DFT results

| compound | space group | system | method | remark | result |
|---|---|---|---|---|---|
| CsRb2Ir3S6 | Cm | -2% biaxial strain in the (001) plane | vdW-DF | - | calculated bandgap 1.4 eV |
| Zn₂CdMg₂Se₅ | #119 | - | MACE-MPA-0 (machine-learned potential) | without LO-TO splitting | highest phonon wavenumber at q = 0 (without LO–TO splitting) 315 cm⁻¹ |
| ordered Hf₀.₅Ti₀.₅Ni₃ | #187 | - | PBEsol+DMFT | - | calculated bandgap 0.0 eV |
| antiperovskite InSc₃N | #221 | - | optPBE-vdW | - | calculated bandgap 0.0 eV |
| ZrCdRbCsO₄ | #82 | - | DFT (PBEsol) | - | hole effective mass mh* harmonically averaged over directions 5.917 m₀; Voigt–Reuss–Hill shear modulus 9.97 GPa; Hill Young's modulus EH 27.73 GPa; c11 76.48 GPa; c12 33.68 GPa; c13 41.75 GPa |
| Bi₂O₂S | #58 | - | r2SCAN meta-GGA | - | calculated bandgap 1.2 eV |
| TlGaSSe | P63mc | - | SCAN+rVV10 | - | mean atomic volume 26 Å³ per atom |
| PdZr₂Sb₃ | #115 | - | optB88-vdW | - | density of states within about 0.2 eV of the Fermi energy 0.530 states/eV per atom |
| Zn2SnSiN4 | I-4 | - | DFT (PBEsol) | - | a-axis length 4.576 Å; unit-cell parameter c 8.944 Å; density ρ 5.914 g/cc; average nearest-neighbor distance 1.867 Å |
| ZnCu₂GeTe₂S₂ | #42 | - | SevenNet-0 (machine-learned potential) | - | formation energy -0.3 eV/atom |
| BiNa₂KBr₆ | #146 | - | DFT-LDA | - | hole effective mass mh* harmonically averaged over directions 2.927 m₀; Voigt–Reuss–Hill shear modulus 4.85 GPa; Hill Young's modulus EH 13.51 GPa; c11 26.98 GPa; c12 19.54 GPa |
| ZnRh₂Hf | #47 | - | DFT (PBEsol) | - | formation energy -0.8 eV/atom |
| HfZrBi2S2 | Imm2 | - | HSE06 hybrid DFT | - | mean atomic volume 23 Å³ per atom |
| BiAuS₂ | #166 | - | SCAN+rVV10 | - | mean atomic volume 28 Å³ per atom |
| LuSr₂PO₆ | #225 | - | SevenNet-0 (machine-learned potential) | - | lowest optical-branch frequency at the BZ center (negative for an imaginary mode) 79.03 cm⁻¹ |
| ordered W₀.₂Mo₀.₈C | #187 | - | AM05 | - | density of states within about 0.2 eV of the Fermi energy 0.206 states/eV per atom |
| ordered LiSe₀.₇₅S₀.₂₅ | #156 | - | r2SCAN meta-GGA | - | mean atomic volume 19 Å³ per atom |
| AlBN2 | R3m | +2% biaxial strain in the (0001) plane | DFT (PBEsol) | - | lowest optical-branch frequency at the BZ center (negative for an imaginary mode) 300.0 cm⁻¹ |
| TiHf₂S₅Se | #8 | uniaxially strained by +4.5% along [100], zero transverse strain | RS-DDH | - | calculated minimum direct band gap 1.164 eV |
| AgCuTl₂S₂ | #115 | - | r2SCAN+rVV10 | - | mean atomic volume 22 Å³ per atom |
| Mo₃WSe₄Te₄ | #156 | - | r2SCAN+D3(BJ) | without LO-TO splitting | highest phonon wavenumber at q = 0 (without LO–TO splitting) 344 cm⁻¹ |
| Al₄Cu₂AgIr | #35 | - | WC | - | calculated bandgap 0.0 eV |
| CuRbSe | #139 | - | r2SCAN meta-GGA | without LO-TO splitting | highest phonon wavenumber at q = 0 (without LO–TO splitting) 326 cm⁻¹ |
| PbSi₃CGe₃ | #25 | - | GFN1-xTB (tight binding) | - | mean atomic volume 21 Å³ per atom |
| Ag₂MgSrSi₂ | #164 | - | HSEsol | - | density of states within about 0.2 eV of the Fermi energy 0.336 states/eV per atom; Voigt–Reuss–Hill shear modulus 37.34 GPa; Hill Young's modulus EH 94.91 GPa; c11 153.6 GPa; c12 53.20 GPa; c13 35.42 GPa |
| AuCs₄I₂Cl | #10 | - | r2SCAN+D3(BJ)-ATM+SOC | - | calculated minimum direct band gap 3.603 eV |
| B₇P₂As₃Sb₂ | #160 | - | DFT (PBEsol) | doubtful: the gap is so narrow that the bands may be inverted | hole effective mass mh* harmonically averaged over directions 0.296 m₀ |
| AlPd₂Mg₂ | #71 | uniaxially strained by +1.5% along [001], zero transverse strain | EAM (force field) | doubtful: it relaxed to a cell whose proportions differ from the given one's by over 8% | E_strained − E_unstrained 1.250 meV per atom; stress along the uniaxial loading direction (positive for tension) 1.366 GPa |
| Pb3S2Se | C2/c | -0.8% biaxial strain in the (001) plane | r2SCAN+rVV10 | - | E_strained − E_unstrained 0.870 meV per atom; mean in-plane normal stress in the tension-positive convention -0.649 GPa |
| ZrHfN₂O | #107 | - | BEEF-vdW | - | Voigt–Reuss–Hill shear modulus 39.86 GPa; Hill Young's modulus EH 110.0 GPa; c11 186.1 GPa; c12 131.5 GPa; c13 120.0 GPa |
| ordered Zr₀.₅Ti₀.₅As | #166 | - | HSE06 hybrid DFT | - | density of states within about 0.2 eV of the Fermi energy 0.540 states/eV per atom; avg. Fermi velocity vF 5.149 10⁵ m/s |
| WVO₂ | #166 | - | AM05 | - | formation energy -1.5 eV/atom |